r2SCAN+rVV10 predicts that a surface Ti atom (bonded to 5 N, and to N of the adsorbate; 0.2 Å above the adsorbate-free surface's top heavy atom) beside intact adsorbed NO on bare TiN(100) surface (coverage 0.86 per nm²) has a shortest Ti–N bond length of 2.17 Å, a maximum Ti–N bond length of 2.31 Å and a Ti–N bond length to the adsorbate of 1.82 Å.
r2SCAN+rVV10 gives the initially bare AlN(10-10) surface at HF coverage of 4.3 nm⁻² (0.93 nm² cell) a ⟨q_Bader⟩ before modification, surface Al sites taking up 1 added F of 2.43 e, a post-modification mean Bader charge of surface Al bound to 1 added F of 2.54 e, a ⟨d(Al–N)⟩ of the intact back bonds before modification for surface Al bonded to 1 of the added F atoms of 1.810 Å and a mean bond distance from surface Al carrying 1 added F to its back-bonded N neighbors, intact bonds, after modification of 1.884 Å.
HSE06 predicts that phosphorus substituting for silicon with added hydrogen close to the interface between SiO2 and Si(001) (3.7 Å into the Si from interface 1) (remark: one site in one model; its depth differs with its charge; not checked against measurements) has a dissociation energy for release of a free H atom, defect charge q = +1 in both initial and final states of 0.99 eV.
ωB97M-V without VV10//ωB97X-D3(BJ) predicts that gaseous GeF (name: fluorogermylidyne radical) has an electric dipole moment of 1.98 D.
LAK on r2SCAN geometries gives an O atom (bonded to 3 Ga; 3.79 Å from the defect) at interstitial H (charge +1; as a hydroxyl; nearest metals Ga at 2.4 Å, Ga at 2.5 Å, In at 2.5 Å, Ga at 2.8 Å and Ga at 2.9 Å) in a-InGaO (In:Ga = 1:5) (remark: such values missed their lab check; a learned potential made the glass) a ¹⁷O QCC (C_Q) of 5.70 MHz.
optB88-vdW//rev-vdW-DF2 gives the dissociation of adsorbed Ta(CH3O)2(NH3) to adsorbed Ta(CH3O)(NH3) and CH3O on N-terminated ε-TaN(10-11) (remark: this method puts whole depositions too far uphill) an energy change of the surface reaction, each species adsorbed on its own of -0.21 eV.
LAK on r2SCAN geometries predicts that a Ga atom (bonded to 4 O; 3.01 Å from the defect) at an O vacancy holding one H (charge +1; as H on metal; the missing O was bonded to 2 In and 1 Ga; nearest metals Ga at 1.9 Å, In at 2.1 Å, In at 2.5 Å, Ga at 3.5 Å and In at 3.5 Å) in InGaZnO4 (amorphous, quench rate = 270 K/ps) (remark: such values missed their lab check; a learned potential made the glass) has a nuclear quadrupole coupling constant C_Q of ⁷¹Ga of 19.6 MHz.
RPBE gives Co at the Ta-terminated Cu(111)/B1-TaN(111) coincidence interface (one solute atom per 0.72 nm², matched at 13:9 surface cells, rotated by 13.9°, TaN strained by -2.3% and -2.3%) (remark: not checked against measurements; an idealized interface, with no sites tried inside the TaN; the partner has distorted) an energy change on moving the solute from a substitutional site in bulk Cu to the most stable segregation site of -0.38 eV.
HISS + transition-state theory with a kT/h prefactor predicts that an O vacancy near the interfaces of HfO2 over SiO2 on Si(001) (2.6 Å into the amorphous SiO2 from interface 1, the upper (001) face of Si against SiO2, total charge 0, reaction: among the atoms of Si-Si + HF, a step that breaks F-H and forms Hf-O, O-Hf, Si-H and Si-F) (remark: one path at one site in one model; a more direct path may be much lower; the reactants have a lower arrangement; not checked against measurements) has a log10(k_forward [s⁻¹]), ZPE included, at 125 °C of 3.8 and a log10(k_forward [s⁻¹]), ZPE included, at 400 °C of 7.8.
r2SCAN gives a free-standing 1.84 nm thick (010) film of NiSi [Pnma] (11 atomic layers, with 3.5 F atoms/nm² adsorbed in an ordered layer on the top face, 300 K, current along [100]) (remark: not checked against measurements) a ballistic conductance per unit width for a Fermi level shift of -0.2 eV of 11.6 G₀/nm, a ballistic conductance per unit width for a Fermi level shift of -0.1 eV of 11.8 G₀/nm, a ballistic conductance per unit width for a Fermi level shift of +0.1 eV of 13.2 G₀/nm and a ballistic conductance per unit width for a Fermi level shift of +0.2 eV of 12.9 G₀/nm.
r2SCAN+rVV10 predicts that P42/nmc-phase Hf0.5Zr0.5O2 with 3.12% Y and 3.12% Ga cation substitution, compensated by vacancies on 1.56% of the O sites (stress-free, one quasi-random Hf15Zr15YGaO63 cell) (remark: the tetragonal cell is distorted, and is tetragonal only on average) has a mean Born charge of yttrium of 3.97 e, a mean Born charge of hafnium of 5.24 e, a mean Born charge of zirconium of 5.34 e, a mean Born charge of gallium of 3.28 e and a mean Born charge of oxygen of -2.63 e.
HSE06 predicts that N on O's site in monoclinic HfO2 [P21/c] (charge 0, spin 1/2, on the O site with 3 Hf at a mean 2.08 Å, about C1 symmetry, nucleus: Hf with 6 O at 2.03 to 2.25 Å and 1 N at 2.18 Å, 2.18 Å from the atom with the most spin) (remark: this charge is never the stable one; the isotropic part lacks core polarization) has a smallest-magnitude principal value of the ¹⁷⁷Hf hyperfine tensor of -17.7 MHz, a ¹⁷⁷Hf A-tensor eigenvalue of intermediate magnitude of -18.3 MHz and a largest-magnitude principal value of the ¹⁷⁷Hf hyperfine tensor of -20.0 MHz.
BEEF-vdW on rev-vdW-DF2 geometries predicts that an ordered monolayer of the carboxylic acid C13H26O2 (R-COOH → RCOO* + H*, R = dodecyl, H* on a surface anion) on clean α-Al2O3(0001) surface (remark: not checked against measurements; a small difference, which magnifies errors) has an energy change per molecule added on taking the packing density from 2.56 to 3.41 per nm² (negative if energy is released) of -3.2 eV and an energy change per molecule added on taking the packing density from 3.41 to 5.11 per nm² (negative if energy is released) of -1.6 eV.
transition-state theory on r2SCAN+rVV10 predicts that tetrakis(tert-butoxo)hafnium adsorbed on a full inhibitor layer of aniline (bound by aniline → C6H6N* + ½ H2; 1.9 per nm²), less one molecule per cell, on clean Ru(0001) (1.57 nm² cell) (remark: not checked against measurements; with estimated vibrations) has an Arrhenius desorption activation energy of the intact molecule at 250 °C of 1.88 eV, a log10 of the frequency factor for molecular desorption in s⁻¹ at 250 °C of 22.1, a decadic logarithm of the molecular desorption rate constant in s⁻¹ at 150 °C of -0.3, a decadic logarithm of the molecular desorption rate constant in s⁻¹ at 250 °C of 4.0 and a decadic logarithm of the molecular desorption rate constant in s⁻¹ at 350 °C of 6.9.
LDA gives parallel-stacked bilayer WSe2 at the midpoint of the sliding path from AbA BcB to AbA CaC (sites lettered from the bottom, anions in capitals) (remark: not checked against measurements) a ΔE_tot w.r.t. AbA BcB stacking of 18.60 meV per unit cell and an interlayer gap Δz between the interfacial atomic planes of 3.221 Å.
r2SCAN+rVV10 predicts that a free-standing (001) slab of polar orthorhombic (Pca21) ZrO2 with 8 cation layers (polar axis c, with 2 H2O taken up on each face and 1 × (H⁺ taken off on the positive face and H⁺ added on the negative face) per 27 Å² cell) (remark: not checked against measurements; sensitive to the arrangement of H; the k-mesh can miss a band edge) has an ionization energy I at the face with positive polarization charge of 6.04 eV, an ionization energy (IE) at the face with negative polarization charge of 5.39 eV, a P+ surface electron affinity of 1.85 eV, an EA (negative polar face) of 1.20 eV and a calculated band-gap energy (counting any surface states) of 4.19 eV.
r2SCAN+rVV10 predicts that SiH(NMe2)3 adsorbed on Si(100)-(2×1), with one OH and one H on each dimer, and every OH on the same side of the row (coverage 0.85 per nm², intact) has an O-H(surf)···N hydrogen bond length (shortest, H···N) of 1.67 Å, a largest Si-N bond length change upon adsorption of 0.045 Å and a largest C-N bond length change upon adsorption of 0.025 Å.
ωB97M-V//ωB97X-D3(BJ) predicts that gaseous Co(NH2)2(CO)3 has a ground-state spin multiplicity of 2.
B2GP-PLYP-D3(BJ)//ωB97X-D3(BJ) gives gaseous InMe(SH) (name: methyl(sulfanyl)indium) (remark: not checked against measurements) an ionization energy without geometry relaxation of 7.43 eV, an ionization energy (adiabatic) of 6.50 eV, a vertical electron affinity of 1.41 eV, an EA (adiabatic) of 1.90 eV and a vertical detachment energy (VDE) of the anion of 2.13 eV.
HSE06 ΔSCF on r2SCAN geometries gives an O atom (of a hydroxyl; neighbours In at 2.18 Å (which has 5 O), In at 2.30 Å (6 O), In at 2.63 Å (6 O); H at 0.978 Å; 0.98 Å from the defect) at interstitial H (charge +1; as a hydroxyl; nearest metals Zn at 2.7 Å, In at 2.7 Å, In at 2.9 Å, Zn at 3.0 Å and In at 3.2 Å) in a-InZnO (In:Zn = 2:1) (remark: a learned potential made the glass; without the cell's charged background, about 0.2 eV higher per unit of positive charge) a XPS chemical shift ΔEb of the O 1s level relative to its mean in the defect-free film of 1.41 eV.
ωB97M-V//ωB97X-D3(BJ) gives the breakup of free Pt(OH)2⁺ into the OH⁺ fragment ion and its neutral partner Pt(OH) (remark: not checked against measurements; a ground state's spin is unsure) an energy of dissociation at 0 K of 6.82 eV.
r2SCAN-D4//ωB97X-D3(BJ) predicts that the gas-phase bond fission of ZrBr4 yielding ZrBr3 + Br (remark: not checked against measurements) has a bond dissociation energy (BDE) at 0 K of 4.28 eV.
PBEsol + defect scattering theory predicts that Al vacancy in Al2Sc [Fd-3m] (remark: not checked against measurements) has a residual resistivity increase per at.% of defects, dilute limit of 24.8 μΩ cm per at.%.
optB88-vdW//PBE0-D3(BJ) gives the gas-phase reaction MoO2 → MoO + O (remark: not checked against measurements) an enthalpy of reaction at 298 K of 691.6 kJ mol⁻¹.
r2SCAN + Boltzmann transport with a constant relaxation time gives Mo3Pd2N [P4132] (r2SCAN structure) (remark: this method missed its lab check on Hall coefficients for a constant mean free path; the mean Hall coefficient's sign depends on the scattering that is assumed) an ordinary Hall coefficient R0 in the weak-field limit at 295 K (negative for electron-like carriers) of -3.25 ×10⁻¹⁰ m³/C.
HSE06 on r2SCAN+rVV10 geometries gives La_Hf at the head-to-tail 90° (011) DW in o-HfO2 (Pca21) (a twin that exchanges b and c, by the operation (a,c,b), charge -1, defect at (0.5, 0.5, 0) of the non-polar parent's cell, one defect per 74 Å² of wall, wall moving with oxygen staying in its cation tetrahedron) (remark: not checked against measurements) a barrier to domain-wall motion in the defect-free reference, same wall area of 0.060 eV.
HSE06 ΔSCF on r2SCAN geometries predicts that an In atom (with a share of the trapped electrons; neighbours O at 2.13, 2.18, 2.21, 2.22 and 2.62 Å; nearest metal In at 2.93 Å; 2.56 Å from the defect) at interstitial H (charge -1; as a hydroxyl; nearest metals Zn at 2.5 Å, In at 2.6 Å, In at 2.7 Å, Zn at 2.8 Å and In at 2.8 Å) in amorphous In-Zn oxide (In:Zn = 1:1) (remark: not checked against measurements; a learned potential made the glass; it may ionize in a larger cell; metals trap two of the electrons, and in HSE06 such forms are almost never as stable as charge +1; includes a lasting rearrangement of the glass; without the cell's charged background, about 0.2 eV higher per unit of positive charge) has a XPS chemical shift ΔEb of the In 3d level relative to its mean in the defect-free film of -0.41 eV.
r2SCAN on r2SCAN+rVV10 geometries predicts that an N atom (bonded to 2 C and Si) of gaseous (dimethylamino)silane (SiH3(NMe2)) (isolated molecule) has a net Bader charge of the nitrogen atom in the ground state of -1.57 e and a N Bader charge (core-hole state, incl. hole charge) of -1.33 e.
harmonic transition-state theory on rev-vdW-DF2 gives the reaction (EtCp)* → cyclo[C(CHCH3)CHCHCHCH]* + H* on Si-terminated NiSi2(111) (remark: this method missed its lab check on barriers) a log10 of the forward rate constant in s⁻¹ at 200 °C of 5.7, a log10 of the forward rate constant in s⁻¹ at 300 °C of 6.8, a log10 of the forward rate constant in s⁻¹ at 400 °C of 7.6 and a log10 of the reverse rate constant in s⁻¹ at 300 °C, per site at unit coverages of 3.7.
optB88-vdW//rev-vdW-DF2 predicts that the SiHI2* → SiHI* + I* step on the Si-terminated RhSi(011) slab (MnP prototype, axes b < a < c) (remark: the same calculation in rev-vdW-DF2 missed its lab check) has an activation barrier relative to the adsorbed reactant of 0.01 eV.
transition-state theory on r2SCAN+rVV10 predicts that a lone iridium adatom at a B step on Ir(111) whose edge has indium in every second site (remark: this method missed its lab check on barriers; the adatom is metastable, as it's lower once it enters or rearranges the surface; the added element's arrangement is assumed) has a per-path rate constant for adatom hopping on the terrace at 25 °C of 1.8e+06 s⁻¹, a per-path rate constant for adatom hopping on the terrace at 100 °C of 3e+07 s⁻¹, a per-path rate constant for adatom hopping on the terrace at 250 °C of 7.3e+08 s⁻¹ and a per-path rate constant for adatom hopping on the terrace at 400 °C of 4.3e+09 s⁻¹.
ωB97X-D3(BJ) gives gaseous Te(NH2)2⁻ (doublet, anion of: diamidotellurium) a Hirshfeld charge q(Te) of -0.29 e, a Hirshfeld charge per amido ligand of -0.35 e, a Hirshfeld atomic spin population of tellurium of 0.53 and a net Hirshfeld spin per NH2 fragment of 0.23.